DFT results

Crystal, Symmetry, Case, Functional, Remark, Result
InZn₂PN₄, No. 82, -, DFT (r2SCAN), doubtful, hole eff. mass (directional harmonic avg.) 0.969 m_0
ZrRb₂I₆, No. 225, -, PET-MAD-S 1.6 (machine-learned potential), -, Voigt–Reuss–Hill shear modulus 3.23 GPa; E_VRH 8.80 GPa; c11 11.94 GPa; c12 10.12 GPa; c44 6.98 GPa; Poisson's ratio from the Hill-averaged bulk and shear moduli 0.363
BiNa₂LiCl₆, No. 146, -, HLE16, -, calculated lowest direct band-gap energy E_dir 4.765 eV
NbGaO₄, No. 216, -, BEEF-vdW, -, calculated band-gap energy 4.42 eV
AlB2N3, I-4m2, +1% biaxial strain in the (001) plane, SOGGA, -, average volume per atom 7.3 Å^3/atom
ErRbK₂I₆, No. 146, -, SevenNet-l3i5 (machine-learned potential), -, c44 3.12 GPa; Poisson's ratio from the Hill-averaged bulk and shear moduli 0.361; longitudinal acoustic velocity (polycrystalline average) 1.573 km s⁻¹; transverse wave speed cT in a polycrystalline solid 0.734 km s⁻¹; elastic Debye temperature θD 66.01 K
NbTaMg₄N₆, No. 8, -, DFT (r2SCAN), -, calculated lowest direct band-gap energy E_dir 3.342 eV
AlTi₂Mo, No. 225, fixed MoMn₂Al cell, DFT (r2SCAN), -, DOS within ~0.2 eV of EF 0.649 states/eV per atom; mean magnitude of the group velocity on the Fermi surface 3.451 10⁵ m/s